DFT results

C-type yttrium sesquioxide, Ge incorporated on the Y sublattice complexed with an interstitial H atom (Ge(Y)–H(i)), charge +2, on the Y site with 6 O at 2.25 to 2.33 Å, atom: O with 1 H at 0.99 Å, 3 Y at 2.28 to 2.33 Å and 1 O at 2.61 Å, 1.0 Å from the defect by r2SCAN meta-GGA -> Bader charge of O (ground state) -1.42 e, change in the Bader charge of O (from the perfect crystal) 0.05 e
clean anatase TiO2(101), O atom (bonded to Ru; one of 2 alike) of intact adsorbed RuO4, areal coverage of 0.86 per square nanometer by r²SCAN on r²SCAN+rVV10 geometries (remark: less sure, as electrons probably drifted into a level that the hole pulls down) -> Bader charge of O (with the core hole, counting its charge) -0.36 e, adsorbate's gain of Bader electrons with the core hole (which overstates the charge transfer) 0.51
monoclinic hafnium(IV) oxide (space group P21/c), In incorporated on the Hf sublattice complexed with an interstitial Cu atom (In(Hf)–Cu(i)), in the q = +2 charge state by r2SCAN meta-GGA -> Bader charge of O (mean over 2 atoms 1.6 Å from the defect's centre) -1.15 e, Bader charge of O (one atom 2.1 Å from the defect's centre) -1.34 e, Bader charge of O (one atom 2.4 Å from the defect's centre) -1.34 e, Bader charge of O (one atom 2.7 Å from the defect's centre, the lower in value of 2 sorts there) -1.29 e, Bader charge of O (one atom 2.7 Å from the defect's centre, the higher in value of 2 sorts there) -1.17 e, Bader charge of O (one atom 2.8 Å from the defect's centre) -1.18 e
pristine (-111) facet of m-ZrO2, surface O atom (bonded to H and 2 Zr; donating an H bond to O; level with the adsorbate-free surface's top heavy atom) beside reacted tBuOH (split into C4H9O (on Zr) and H (on O)), areal coverage of 0.75 per square nanometer by r²SCAN on r²SCAN+rVV10 geometries (remark: other products may be lower) -> Bader charge of O (ground state) -1.38 e, Bader charge of O (with the core hole, counting its charge) -0.84 e
amorphous Al2O3 with 7.2 F atoms/nm², surface O atom (bonded to 3 Al; 3.7 Å below the adsorbate-free surface's top heavy atom) beside intact adsorbed GaEt3, areal coverage of 0.90 per square nanometer by r²SCAN on r²SCAN+rVV10 geometries (remark: one small patch, and a learned potential made the glass; the surface is metastable, as it has a lower form; a bond of the surface opens) -> Bader charge of O (ground state) -1.66 e, Bader charge of O (with the core hole, counting its charge) -0.95 e